crystal	symmetry	case	theory	remark	result
gallium(III) antimonide (GaSb)	F-43m, cubic	slip by 1/2[1-10] on the (111) plane, in the glide set	LDA on r²SCAN geometries	not checked against measurements	unstable stacking fault energy γ_usf with relaxation only normal to the slip plane 2666 mJ/m²
CaPtAl	Pnma, orthorhombic	r2SCAN structure, axes b < a < c	r2SCAN	-	G/A (ballistic) across (111) 0.545 ×10¹⁵ S/m²
In-Ga-Zn oxide (amorphous, 3:1:2 metal atomic ratio)	-	In atom (bonded to 5 O and 1 H; to 6 O without the defect; 2.15 Å from the defect) at an O vacancy holding two H (charge 0; as two H on metals; the missing O was bonded to 4 In; nearest metals In at 1.9 Å, In at 2.2 Å, In at 2.4 Å, In at 2.4 Å and Ga at 3.4 Å)	LAK on r²SCAN geometries	such values missed their lab check, which had only other elements; a learned potential made the glass	¹¹⁵In NQCC (C_Q) 215 MHz
clean α-Al2O3(0001) surface	-	etch step CH2F2(g) → CH2F (on 1 O) + F (on 1 Al) (CH2F2 breaking its C-F bond), 1.37 nm² cell	HSE06-D3(BJ)//r²SCAN+rVV10	-	calculated thin-slab energy gap before the reaction step, taking surface states into account 6.16 eV; slab valence band maximum (VBM) including surface states, relative to vacuum, before reaction -7.43 eV; slab conduction band minimum (CBM) including surface states, relative to vacuum, before reaction -1.28 eV; calculated thin-slab bandgap (transition state, surface states included) 4.28 eV; calculated thin-slab band gap including surface states with the products adsorbed 5.87 eV
amorphous SiO2 surface at a coverage of 4.1 OH per nm²	-	Si atom (in Cl4HOSi2; bonded to O, Cl and Si, and to O of the surface) of the adsorbed product of the step O-Si(SiCl3)Cl2* + H2O → O-Si(SiCl3)Cl(OH)* + HCl (earlier: Si2Cl6 binds at O-H and loses Cl as HCl; SiCl3 = trichlorosilyl), coverage 0.69 per nm²	HSE06 ΔSCF on r²SCAN+rVV10 geometries	its lab check passed, but had no case like this; one small patch, and a learned potential made the glass; the surface is metastable, as it has a lower form; the product may have lower forms	binding energy Eb of the silicon 2p3/2 level with respect to the vacuum level of the surface without adsorbates (calibrated to one measured line) 108.17 eV; Si 2p3/2 BE shift from the substrate signal -0.75 eV
Cl⁻-induced scission of the Al–O bond of Al(OH)2(H2O)-OSi(OH)3 (a model cluster for Al silicate) in water	-	3 further explicit waters, etchant at 1 mol/L, a path on which the metal first binds the new group	B3LYP-D4/C-PCM	this method missed its lab check; the metal has fewer neighbors than in many solids, so may react far more easily than its film; the metal may hold too few waters; ωB97M-V's barriers on metals are below measured ones; forms with a further bridge, which can be much lower, were left out	free energy rise between the two structures that determine the ωB97M-V barrier (25 °C) 64.6 kJ mol⁻¹
gaseous SeCl(NEtMe)⁻	-	doublet, in loosely held pieces, anion of: chloro(ethylmethylamido)selenium	ωB97X-D3(BJ)	-	zero-point vibrational energy 3.042 eV
copper (Cu)	Fm-3m, cubic	random substitution of copper by silicon, 12.0 per 100 lattice sites, atoms at rest, averaged over directions	LDA + Kubo-Greenwood on PBEsol geometries	not checked against measurements	ρ_res 26.7 uOhm cm; concentration-normalised residual resistivity of the defects 2.2 μΩ cm per % of sites
YAl3N4	Cm	interstitial Co, an ordered alloy, with the pure elements as reservoirs	rev-vdW-DF2 with HSE06 band edges	a lower state may be missing; not checked against measurements	defect formation energy at mid-gap 2.68 eV; equilibrium charge state for a mid-gap Fermi level 1 e
aqueous cleavage of the Si-C bond of SiF-CH2 at a corner of the cage Si4(CH2)6, whose other corners bear H (a cluster model of SiC) by acid hydrolysis with H3O⁺	-	3 further explicit waters, etchant at 1 mol/L, direct path with no adduct	r²SCAN-D4/SMD//B3LYP-D4	this method missed its lab check; probably too high, as the hydronium must stay beside the bond	ΔG‡ at 25 °C (maximum rise in G from the reactants or any prior minimum) 180.3 kJ mol⁻¹; lg(k/s⁻¹) per bond from Eyring theory at 25 °C and c(etchant) = 1 mol/L -18.8
4H-carborundum	P63mc, hexagonal	Ti_Si-V_C associate, on the hexagonal site of C and the quasi-cubic site of Si, net spin 0 μB at charge 0 and 1 μB at charge -1	DD-r²SCAN	the spin is unsure	(0/−) defect level above the top of the valence band 2.01 eV; (0/−) defect level below the bottom of the conduction band 1.50 eV
thermal-mode ALD of MoSi2, step 1 MoO2Br2, step 2 Si2H6, on the Si-terminated tetragonal MoSi2(112) growth surface	-	doses: 10 Pa for 2 s then 100 Pa for 10 s, with 5 s purges	a mean-field microkinetic model on r²SCAN+rVV10//rev-vdW-DF2 (worse than guessing on published processes)	this model missed its lab check; some by-products' volatility is assumed; saturation is unsure, as dense layers rebuild the surface; no growth of MoSi2, with solid SiO2 favoured; that may be false, as this functional puts deposition too far uphill	net per-cycle Mo growth at 200 °C 0.00 atoms/nm²; net per-cycle Si growth at 200 °C 0.00 atoms/nm²; net per-cycle Mo growth at 300 °C 0.00 atoms/nm²; net per-cycle Si growth at 300 °C 0.00 atoms/nm²; net per-cycle Mo growth at 400 °C 0.00 atoms/nm²; net per-cycle Si growth at 400 °C 0.00 atoms/nm²
the gas-phase reaction CH3CHCH2 → CH2CHCH2 + H	-	-	a collision-limit estimate on r²SCAN-D4//PBE0-D3(BJ) with Lindemann falloff	not checked against measurements	log10 of the upper limit to the rate constant in s⁻¹ at 300 °C in 100 Pa of N2 -14.5
bare C54-TiSi2(001)	-	surface Ti atom (bonded to 7 Si, and to N of the adsorbate; level with the adsorbate-free surface's top heavy atom) beside intact adsorbed N2O, coverage 0.64 per nm²	PBEsol ΔSCF on r²SCAN+rVV10 geometries	its lab check passed, but had no case like this; the thin slab distorts; the surface is metastable, as it has a lower form; at best metastable, as a reacted form is lower	Ti 2p3/2 BE shift from the substrate signal 0.50 eV
CH2CHI adsorbed on Ir(111)	-	-	rev-vdW-DF2	this method missed its lab check on binding energies; some starts fell apart, so it may be short-lived	harmonic ΔG_ads at 200 °C, 10 Pa -0.50 eV; harmonic ΔG_ads at 300 °C, 10 Pa -0.22 eV; harmonic ΔG_ads at 400 °C, 10 Pa 0.05 eV
Nd-substituted m-phase Hf0.5Zr0.5O2 (P21/c) with a Nd cation fraction of 12.5% and a compensating O-vacancy fraction of 3.12%	-	stress-free, one quasi-random Hf14Zr14Nd4O62 cell	HSE06	not checked against measurements	mean high-frequency relative permittivity 4.30